Calculated properties

| Crystal | Symmetry | System | Theory | Remark | Result |
|---|---|---|---|---|---|
| AsPTa2 | P-6m2, No. 187 | (11-20) surface plane, 10.0 Å slab | GGA-PBEsol | - | density of states within about 0.2 eV of the Fermi energy 0.554 states/eV per atom |
| CsCl-type RuSi | - | (110) surface plane, 6.2 Å slab | GGA-PBE | - | density of states within about 0.2 eV of the Fermi energy 0.523 states/eV per atom |
| NiPdSi2 | - | (010) thin film, film thickness ~11 Å, plane indexed on the ordered lattice, Ge replacing the outermost Si atoms | GGA-PBE | - | density of states within about 0.2 eV of the Fermi energy 0.432 states/eV per atom |
| GaIn2Se4 | P3m1, No. 156 | 2D slab, 1-layer | rVV10 | - | density of states within about 0.2 eV of the Fermi energy 0.433 states/eV per atom |
| Y2CO | R-3m | - | GGA-PBEsol | doubtful | density of states within about 0.2 eV of the Fermi energy 0.128 states/eV per atom |
| TaMn2Al | Fm-3m | (110) surface, 6.3 Å film | DFT-LDA | - | density of states within about 0.2 eV of the Fermi energy 1.092 states/eV per atom; spin polarisation of the electronic states near the Fermi level -31.99 %; largest on-site spin moment 1.927 μB |
| Co2NiSi6 | Immm | (100) surface, 7.5 Å film | GGA-PBEsol | - | density of states within about 0.2 eV of the Fermi energy 0.519 states/eV per atom |
| FeB-type titanium monosilicide | - | (001) surface plane, 7.5 Å slab | GGA-PBE | - | density of states within about 0.2 eV of the Fermi energy 1.064 states/eV per atom |
| palladium(II) bromide (PdBr2) | R-3m, No. 166 | 2D slab, 3-layer slab | r2SCAN meta-GGA | - | density of states within about 0.2 eV of the Fermi energy 1.828 states/eV per atom |
| PdNiGe2 | Pmc21 | (010) surface, 6.0 Å film | GGA-PBEsol | - | density of states within about 0.2 eV of the Fermi energy 0.540 states/eV per atom |
| ω-titanium | - | (0001) surface plane, 9.3 Å slab | GGA-PBE | - | density of states within about 0.2 eV of the Fermi energy 1.085 states/eV per atom |
| SnSi2CGe2 | Imm2 | - | GGA-PBE | - | density of states within about 0.2 eV of the Fermi energy 0.232 states/eV per atom |
| Cu2CoO3 | Pmmn | (100) surface, 3.8 Å film | LDA+U | not the ground state | density of states within about 0.2 eV of the Fermi energy 0.359 states/eV per atom; spin polarisation of the electronic states near the Fermi level 100 %; largest on-site spin moment 2.644 μB |
| C2NbSi | R3m, No. 160 | (11-20) surface plane, 4.8 Å slab | r2SCAN meta-GGA | - | density of states within about 0.2 eV of the Fermi energy 0.233 states/eV per atom |
| manganese(II) oxide (MnO) | - | (001) thin film, ca. 11 Å thick | PW91 | not the ground state | density of states within about 0.2 eV of the Fermi energy 0.311 states/eV per atom; spin polarisation of the electronic states near the Fermi level 29.54 %; largest on-site spin moment 4.537 μB |
| WP | P-6m2 | (11-20) surface, 11.2 Å film | rVV10 | - | density of states within about 0.2 eV of the Fermi energy 0.566 states/eV per atom |